When antiperovskite Ni3CdN (r2SCAN-optimized geometry) is calculated with r2SCAN + Boltzmann transport with a constant mean free path (remark: this method missed its lab check; the mean Hall coefficient's sign depends on the scattering that is assumed; the bands' parts of the mean Hall coefficient nearly cancel, so unequal scattering could change even its sign), the ordinary Hall coefficient R0 in the weak-field limit at 295 K (negative for electron-like carriers) is 0.710 ×10⁻¹⁰ m³/C.
When hexagonal BaTiS3 in P63/mmc, #194 (r2SCAN-optimized geometry) is calculated with r2SCAN+SOC + Boltzmann transport with a constant relaxation time (remark: the same calculation in r2SCAN missed its lab check on Hall coefficients for a constant mean free path; its Fermi surface is small, so slight doping could change this greatly; it has a gap, or nearly one, in some functional, so may be no metal; a component's sign depends on the scattering that is assumed; may not be converged), the low-field Hall coefficient R0 for H ∥ a at T = 295 K is -252 ×10⁻¹⁰ m³/C, the low-field ordinary Hall coefficient RH at 295 K for B ∥ c is -104 ×10⁻¹⁰ m³/C and the 295 K ordinary Hall coeff. (low field, avg. over directions, − for electrons, + for holes) is -203 ×10⁻¹⁰ m³/C.
When monoclinic Lu5Ir2 in C2/c, #15 (r2SCAN-optimized geometry with lattice parameters b < c < a) is calculated with r2SCAN+SOC + Boltzmann transport with a constant mean free path (remark: the same calculation in r2SCAN missed its lab check), the 295 K ordinary Hall coeff. (low field, avg. over directions, − for electrons, + for holes) is -3.37 ×10⁻¹⁰ m³/C.
When hexagonal MoNiP in P-62m, #189 (r2SCAN-optimized geometry) is calculated with HSE06 + Boltzmann transport with a constant mean free path (remark: the same calculation in r2SCAN missed its lab check), the low-field Hall coefficient R0 for H ∥ a at T = 295 K is -6.59 ×10⁻¹⁰ m³/C, the low-field ordinary Hall coefficient RH at 295 K for B ∥ c is -5.48 ×10⁻¹⁰ m³/C and the 295 K ordinary Hall coeff. (low field, avg. over directions, − for electrons, + for holes) is -6.22 ×10⁻¹⁰ m³/C.
When orthorhombic LuNi in Pnma, #62 (r2SCAN-optimized geometry with lattice parameters b < c < a) is calculated with LAK + Boltzmann transport with a constant mean free path (remark: the same calculation in r2SCAN missed its lab check; a component's sign depends on the scattering that is assumed; so anisotropic that a polycrystal's value can lie far from the mean), the low-field Hall coefficient R0 for H ∥ a at T = 295 K is 0.077 ×10⁻¹⁰ m³/C, the ordinary Hall effect (OHE) coefficient in a weak b-axis magnetic field at 295 K (negative for electrons) is 0.312 ×10⁻¹⁰ m³/C, the low-field ordinary Hall coefficient RH at 295 K for B ∥ c is 1.40 ×10⁻¹⁰ m³/C and the 295 K ordinary Hall coeff. (low field, avg. over directions, − for electrons, + for holes) is 0.595 ×10⁻¹⁰ m³/C.
We ran LAK + Boltzmann transport with a constant relaxation time on hexagonal La2Al2I in P63/mmc, #194 (r2SCAN-optimized geometry) (remark: the same calculation in r2SCAN missed its lab check on Hall coefficients for a constant mean free path; without dispersion, so weakly bound layers or chains may lie too far apart; the mean Hall coefficient's sign depends on the scattering that is assumed; so anisotropic that a polycrystal's value can lie far from the mean) and found that its low-field Hall coefficient R0 for H ∥ a at T = 295 K is 0.718 ×10⁻¹⁰ m³/C, its low-field ordinary Hall coefficient RH at 295 K for B ∥ c is -3.42 ×10⁻¹⁰ m³/C and its 295 K ordinary Hall coeff. (low field, avg. over directions, − for electrons, + for holes) is -0.662 ×10⁻¹⁰ m³/C.
We ran PBEsol + Boltzmann transport with a constant relaxation time on orthorhombic Hf3Ni2Si3 in Cmcm, #63 (relaxed using the r2SCAN functional, a the shortest axis and c the longest) (remark: the same calculation in r2SCAN missed its lab check on Hall coefficients for a constant mean free path) and found that its low-field Hall coefficient R0 for H ∥ a at T = 295 K is -1.84 ×10⁻¹⁰ m³/C, its ordinary Hall effect (OHE) coefficient in a weak b-axis magnetic field at 295 K (negative for electrons) is 2.53 ×10⁻¹⁰ m³/C, its low-field ordinary Hall coefficient RH at 295 K for B ∥ c is 7.07 ×10⁻¹⁰ m³/C and its 295 K ordinary Hall coeff. (low field, avg. over directions, − for electrons, + for holes) is 2.59 ×10⁻¹⁰ m³/C.
When tetragonal YAg2 in I4/mmm, #139 (r2SCAN-optimized geometry) is calculated with r2SCAN + Boltzmann transport with a constant mean free path (remark: this method missed its lab check), the low-field Hall coefficient R0 for H ∥ a at T = 295 K is -3.04 ×10⁻¹⁰ m³/C, the low-field ordinary Hall coefficient RH at 295 K for B ∥ c is 3.31 ×10⁻¹⁰ m³/C and the 295 K ordinary Hall coeff. (low field, avg. over directions, − for electrons, + for holes) is -0.927 ×10⁻¹⁰ m³/C.
We ran r2SCAN+SOC + Boltzmann transport with a constant relaxation time on tetragonal La3Ni2B2N3 in I4/mmm, #139 (r2SCAN-optimized geometry) (remark: the same calculation in r2SCAN missed its lab check on Hall coefficients for a constant mean free path; so anisotropic that a polycrystal's value can lie far from the mean) and found that its low-field Hall coefficient R0 for H ∥ a at T = 295 K is -5.14 ×10⁻¹⁰ m³/C, its low-field ordinary Hall coefficient RH at 295 K for B ∥ c is -1.58 ×10⁻¹⁰ m³/C and its 295 K ordinary Hall coeff. (low field, avg. over directions, − for electrons, + for holes) is -3.96 ×10⁻¹⁰ m³/C.
When ZrNiGa in P-62m (r2SCAN structure) is calculated with r2SCAN + Boltzmann transport with a constant relaxation time (remark: this method missed its lab check on Hall coefficients for a constant mean free path; so anisotropic that a polycrystal's value can lie far from the mean; numerically unsure, as it hardly conducts in one direction), the low-field Hall coefficient R0 for H ∥ a at T = 295 K is -1.60 ×10⁻¹⁰ m³/C, the low-field ordinary Hall coefficient RH at 295 K for B ∥ c is 23.9 ×10⁻¹⁰ m³/C and the 295 K ordinary Hall coeff. (low field, avg. over directions, − for electrons, + for holes) is 6.91 ×10⁻¹⁰ m³/C.
When EuGe2-type CaSi2 in P-3m1 (r2SCAN structure) is calculated with HSE06 + Boltzmann transport with a constant relaxation time (remark: the same calculation in r2SCAN missed its lab check on Hall coefficients for a constant mean free path; the mean Hall coefficient's sign depends on the scattering that is assumed), the low-field Hall coefficient R0 for H ∥ a at T = 295 K is 2.25 ×10⁻¹⁰ m³/C, the low-field ordinary Hall coefficient RH at 295 K for B ∥ c is -9.55 ×10⁻¹⁰ m³/C and the 295 K ordinary Hall coeff. (low field, avg. over directions, − for electrons, + for holes) is -1.69 ×10⁻¹⁰ m³/C.
When C15 Al2La (r2SCAN-optimized geometry) is calculated with r2SCAN + Boltzmann transport with a constant relaxation time (remark: this method missed its lab check on Hall coefficients for a constant mean free path), the ordinary Hall coefficient R0 in the weak-field limit at 295 K (negative for electron-like carriers) is 3.35 ×10⁻¹⁰ m³/C.